Simulation summary

When a neutral Cu vacancy in CuIn2O4 (Fd-3m) (28-atom cell, from the pure elements) is calculated with r2SCAN (remark: doubtful: it includes the strain energy of another functional's geometry), the defect formation energy is 3.19 eV. When neutral V(Al) (site 2 of 3) in ScAl5N6 (R3) (24-atom supercell, referenced to the pure elements) is calculated with r2SCAN, the defect formation energy is 9.23 eV. When neutral V(O) (site 7 of 8) in silica (P1) (24-atom cell, Si-rich growth conditions) is calculated with SCAN (remark: doubtful: it includes the strain energy of another functional's geometry), the defect formation energy is 1.52 eV. We ran PBEsol on a neutral H interstitial in HgZnSeSO8 (Pm) (24-atom cell, from the pure elements) and found that its defect formation energy is -0.20 eV. We ran PW91 on neutral V(In) in ordered In0.25Ga0.5Al0.25As (P-4m2) (64-atom supercell, referenced to the pure elements) (remark: doubtful: it includes the strain energy of another functional's geometry) and found that its defect formation energy is 2.33 eV. We ran MACE-MPA-0 (machine-learned potential) on a neutral O vacancy (6-fold site) in A-type Y2O3 (P-3m1) (30-atom cell, Y-rich) and found that its defect formation energy is -0.02 eV. We ran PBEsol on neutral V(Ge) in ordered Sn0.75Ge0.25 (P-4m2) (in-plane strain: -1.6% biaxial, plane: (001), cell size: 32 atoms, μ_Ge at the Ge-rich limit) (remark: doubtful: it includes the strain energy of another functional's geometry) and found that its defect formation energy is 1.63 eV. When neutral V(S) in galena (lead sulfide) (Fm-3m) (32-atom cell, S-rich growth conditions) is calculated with r2SCAN+rVV10, the defect formation energy is 2.58 eV. We ran MACE-MPA-0 (machine-learned potential) on neutral V(Nb) (site 2 of 2) in Nb2MoReS8 (Pmm2) (24-atom supercell, referenced to the pure elements) (remark: doubtful: it includes the strain energy of another functional's geometry) and found that its defect formation energy is 5.26 eV. We ran SevenNet-0 (machine-learned potential) on neutral O(i) in TiPtGe (R3m) (-0.5% biaxial (111) strain, 24-atom supercell, elemental reference states) and found that its defect formation energy is -0.18 eV. We ran PBE on neutral H(i) in w-boron nitride (36-atom cell, N-rich growth conditions) and found that its defect formation energy is 5.26 eV. When neutral V(Y) in C14 Mg2Y (36-atom cell, Y-rich growth conditions) is calculated with r2SCAN, the defect formation energy is 1.96 eV.